PBEsol ΔSCF on r²SCAN+rVV10 geometries gives a surface Zr atom (bonded to 6 O; 1.3 Å below the adsorbate-free surface's top heavy atom) beside the adsorbed product of the step OH* + aniline → NHPh* + H2O on hydroxylated monoclinic ZrO2(-111), with 4.5 bridging OH per nm² (coverage 0.75 per nm²) (remark: its lab check passed, but had no case like this; the product may have lower forms; less sure for a transition metal in a compound) a core-level Zr 3d5/2 binding-energy shift (relative to the substrate's own line) of 0.36 eV.